DFT results

compound & space group & functional & reflectivity (450 nm) [%] & reflectivity (550 nm) [%] & reflectivity (633 nm) [%] & reflectivity (650 nm) [%] \\
\hline
tetragonal Al₅MnNiZr & I4mm, tetragonal & r2SCAN meta-GGA & 49 & 51 & 55 & 55 \\